crystal, symmetry, method, formation energy [eV per atom]
CeRhZn2In3, P-4m2, MACE-MPA-0 (machine-learned potential), -0.36